formula  symmetry  system  method  adsorption energy of H by a learned potential, on a structure that it relaxed and DFT didn't [eV]
Cu4Ti3(110) slab  I4/mmm, no. 139  slab: large  learned potential, on a structure that it relaxed and DFT didn't  -0.74